Calculated properties

At the rev-vdW-DF2 level, trigonal Cd$_{2}$Ga$_{2}$O$_{5}$ [P$\bar{3}$m1] (pressurized to 4 GPa) shows a change in volume of -4.192 %.
According to GGA-PBEsol, beta-silicon nitride (pressurized to 5 GPa) has a change in volume of -1.965 %.
According to GGA-PBEsol, PbHgSeTe [P4/mmm] (at 2 GPa) has a change in volume of -3.566 %.
According to GGA-PBEsol, rhombohedral CdPtH$_{6}$ [R$\bar{3}$] (pressurized to 1.5 GPa) has a change in volume of -3.966 %.